Computed values

According to r2SCAN+SOC, La₄GaSb (space group C2/c) has a theoretical E_gap of 0.00 eV. At the mBEEF level, a neutral Hg-on-Cd antisite (site 1 of 4) in MgCd4HgS6 (space group Cm) (36-atom cell, from the pure elements) (remark: doubtful: it includes the strain energy of another functional's geometry) shows a ΔEf of 1.23 eV. According to HSE06+D3(BJ), a Pb-for-As substitution (PbAs) (next to 3 Se) in As₂SSe₂ (space group P1̄) (sublattice concentration 1/12) (remark: doubtful: it includes the strain energy of another functional's geometry) has an energy of substitution of -0.10 eV. According to DFT-HSE06, Nb substituting for Sn in ZrSnSe4 (space group I-4) (1 in 5) has an energy of substitution of -0.21 eV. According to HISS, an Au-for-Cu substitution (AuCu) (site 4 of 4) in Ag₂Cu₂Al (space group P3m1) (doped with 6.25% gold) has a density of electronic states g(E) within roughly 0.4 eV on either side of the Fermi level of 0.214 states/eV per atom. According to DFT-r2SCAN, CdHgS2 (space group P-4m2) has a theoretical minimum direct energy gap of 0.578 eV. At the r2SCAN+rVV10 level, a F-for-N substitution (FN) in molybdenum mononitride (space group Pm3̄m) (sublattice concentration 1/12) shows an energy of substitution of -2.42 eV. According to MACE-MPA-0 (machine-learned potential), a neutral vacancy on the O sublattice (VO) in LiBaOH (space group P4/nmm) (32-atom cell, μi = μi(pure element)) has a ΔEf of 6.61 eV. At the rev-vdW-DF2 level, a Cl-for-Se substitution (ClSe) in TaW₃S₆Se₂ (space group Pmm2) (sublattice concentration 1/4) shows an energy of substitution of -0.78 eV. According to DFT-HSE06, a (100)-oriented Cs₂CuBrCl₆ surface (space group I4/mmm) (7.5 Å thin film) has a theoretical minimum direct energy gap of 1.795 eV. At the MACE-MPA-0 (machine-learned potential) level, Be₃HgTe₂S₂ (space group Cmm2) shows a cell volume per atom of 21.4 A^3/atom. According to SevenNet-0 (machine-learned potential), PbZrO3 (space group Pbam) has an enthalpy of formation of -2.47 eV/atom. According to DFT-r2SCAN, a (101̄0)-oriented Zr₂N surface (space group P3̄m1) (14.1 Å thin film) has a density of electronic states g(E) within roughly 0.2 eV on either side of the Fermi level of 0.966 states/eV per atom. According to DFT-PBEsol, a (010)-oriented slab of Ti₄In (t_film ≈ 8 Å, surface ∥ parent {001}_tet, Al replacing the outermost In) has a net magnetic moment μ of 0.26 μB/atom. At the DFT-r2SCAN level, neutral Cd on the Te site (CdTe) (site 1 of 2) in Cd₄Se₃Te (space group P3m1) (48-site supercell) (remark: doubtful: the moment doesn't fit the electron count, so bands are partly filled on this k-mesh) shows a total magnetization of the cell of 1.556 Bohr magnetons and a largest on-site spin moment of 0.170 Bohr magnetons. According to DFT-PBEsol, a (001) film of Ta4Mo (about 8 Å thick ({100} on the underlying cubic axes)) has a density of electronic states g(E) within roughly 0.2 eV on either side of the Fermi level of 0.944 states/eV per atom. At the DFT (LDA) level, Li₂MnZrSe₄ (space group P2/m) (remark: not the ground state) shows a density of electronic states g(E) within roughly 0.4 eV on either side of the Fermi level of 0.216 states/eV per atom, a spin polarisation near the Fermi level of 36.77 % and a largest on-site spin moment of 4.408 Bohr magnetons. At the DFT-r2SCAN level, a Zr-for-Ca substitution (ZrCa) in CaCuIn₂ (space group Cmcm) (sublattice concentration 1/8) shows a density of electronic states g(E) within roughly 0.4 eV on either side of the Fermi level of 0.340 states/eV per atom. According to SCAN+rVV10, a (100)-oriented Ni₃Ge surface (space group I4/mmm) (3.6 Å thin film) (remark: doubtful: it includes the strain energy of another functional's geometry) has a γ_surf of 2.33 J m⁻². According to WC, a (112̄0)-oriented ScIn₂AlN₄ surface (space group R3m) (4.7 Å thin film) has a theoretical E_gap of 0.00 eV. At the DFT-r2SCAN level, a Cu-for-Mg substitution (CuMg) in MgZn₃SSe₃ (space group Cm) (sublattice concentration 1/4) shows a cell length a of 14.72 Å, a length of lattice vector b of 3.985 Å, a lattice constant c of 6.883 Å, a mean dopant–neighbour distance over the 4 closest atoms of 2.380 Å and a relative change in mean atomic volume of -1.600 %. At the DFT-PBEsol level, a (110)-oriented Ge₃Si surface (space group I4̄2d) (hydrogen-terminated film, 15.9 Å thick) shows a surface formation energy with respect to the bulk and H₂ molecules of 0.322 J m⁻². According to BEEF-vdW, BaIr₂PdGa₄ (space group R3̄m) (remark: doubtful: it includes the strain energy of another functional's geometry) has an enthalpy of formation of -0.48 eV/atom. At the r2SCAN+SOC level, neutral Bi on the Ac site (BiAc) in Na₂AcBiSe₄ (space group P2/m) (32-atom cell, μi = μi(pure element)) (remark: doubtful: it includes the strain energy of another functional's geometry) shows a ΔEf of 4.88 eV.